DFT results

At the r2SCAN+rVV10 level, a random mixed crystal of CuIn0.5Al0.5Te2 (I-42d) shows a ΔEf of -0.36 eV atom⁻¹.

According to r2SCAN, a random alloy of Sc0.5Y0.5S (Fm-3m) has a ΔEf of -2.16 eV atom⁻¹.